{"compound": "gas-phase ion-pair formation e⁻ + Ga(NEtMe)2 → Ga(NEtMe)⁺ + NEtMe⁻ + e⁻", "method": "B2GP-PLYP-D3(BJ)//ωB97X-D3(BJ)", "remark": "not checked against measurements", "thermochemical onset at 0 K [eV]": 7.84}
{"compound": "the gas-phase ion-pair formation e⁻ + GeCl2(PMe3) → GeCl2⁻ + PMe3⁺ + e⁻", "method": "PBE0-D3(BJ)//ωB97X-D3(BJ)", "remark": "not checked against measurements", "thermochemical onset at 0 K [eV]": 7.35}